DFT results

## Sr2MnAs2 [Cmc21]
r2SCAN+rVV10 and HSE06 results
static ε_r: 14

## SrAl12O19 [P6_3mc]
r²SCAN results
static ε_r: 11

## PbNi3(P2O7)2 [P2_1/c]
r2SCAN+U and HSE06 results
static ε_r: 10

## half-Heusler HfCoSb
r²SCAN results
static ε_r: 24

## Ag6Mo2O7ClF3 [P3m1]
r²SCAN results
static ε_r: 11

## Zn4Be3Si3O12S [P-43n]
r²SCAN results
static ε_r: 6

## BiNb3(PO4)6 [R3]
r²SCAN results
static ε_r: 12

## half-Heusler YNiSb
r²SCAN results
static ε_r: 20

## Ba2Zn2B6O13 [P-1]
r²SCAN results
static ε_r: 9

## Ho2O2(SO4) [C2/c]
r²SCAN results
static ε_r: 13

## BiSbS3 [C2/m]
r2SCAN and r2SCAN+rVV10 results
static ε_r: 42

## Mg2Nb2O7 [P-1]
r²SCAN results
static ε_r: 14

## Sr4PdTi3O12 [P-1]
r²SCAN results
static ε_r: 238

## ScCr(BO3)2 [R-3]
r2SCAN+U and HSE06 results
static ε_r: 10

## LiF
r²SCAN results
static ε_r: 9
lab value: static permittivity = 9 (cubic)

## Ag2GaAlSe4 [I-4]
r2SCAN and r2SCAN+rVV10 results
static ε_r: 9

## LiTi2(PO4)3 [R-3c]
r²SCAN results
static ε_r: 15

## Mg14ZnNiO16 [P4/mmm]
r2SCAN+U and HSE06 results
static ε_r: 10

## Li2TaNbO6 [R3]
r²SCAN results
static ε_r: 37

## LaPdF6 [P-1]
r2SCAN and HSE06 results
static ε_r: 10

## Bi(BF4)3 [P6_3/m]
r²SCAN results
static ε_r: 9

## Sr2Mg2As3 [C2/m]
r2SCAN and r2SCAN+rVV10 results
static ε_r: 15

## La2MnZrS6 [P2_1/c]
r2SCAN and HSE06 results
static ε_r: 26

## GdRuO4 [P-1]
r2SCAN and HSE06 results
static ε_r: 33